{"formula": "the asymmetric 44.4° grain boundary (1 -11 5)/(-1 -1 1) (Σ21) in fcc Rh", "xc": "r2SCAN meta-GGA", "largest interstitial void radius (void center to nearest nucleus) [Å]": 2.14}
{"formula": "asymmetric tilt GB with tilt axis [110], misorientation angle 24.7° and boundary planes (-6 6 5) and (-7 7 1) in CsCl-type NiAl", "xc": "r2SCAN meta-GGA", "remark": "a lower structure may exist", "largest interstitial void radius (void center to nearest nucleus) [Å]": 2.07}